Computed values

With r²SCAN, we obtain for a Zn atom (bonded to 4 O; 3.92 Å from the defect) at an O vacancy (charge 0; the missing O was bonded to 1 Ga and 3 Zn; nearest metals Zn at 1.4 Å, Zn at 1.8 Å, Zn at 1.9 Å, Ga at 3.0 Å and Zn at 3.4 Å) in amorphous gallium zinc oxide with an atomic Ga:Zn ratio of 1:5 (remark: such values missed their lab check; a learned potential made the glass; includes a lasting rearrangement of the glass) a ⁶⁷Zn quadrupole coupling C_Q (eQV_zz/h) of 19.3 MHz and an electric field gradient asymmetry parameter of 0.63.
With r2SCAN on HSE06 geometries, we obtain for the O–Hf complex (Oᵢ–Hf_Al) in alpha-Al₂O₃ (charge +2, spin 1/2, about C1 symmetry, nucleus: Al with 6 O at 1.75 to 1.93 Å, 1.78 Å from the atom with the most spin) a ²⁷Al nuclear quadrupole coupling constant (NQCC) of -10.7 MHz and a Voronoi spin population of the atom of -0.007 electrons.